We ran ωB97M-V//ωB97X-D3(BJ) on gaseous Co(SiH3)(CO)2 (name: dicarbonyl(silyl)cobalt) (remark: a ground state's spin is unsure) and found that its ground-state 2S + 1 value is 3.